crystal  space group  functional  magnetic moment [μB/atom]
TaV7O  I-4m2  PBEsol  0.0
PaSn4  P4/mmm  r2SCAN  0.0
In3O2  I4/mmm  PBEsol  0.0
Mg2Ti3O8  P31c  r²SCANh  0.0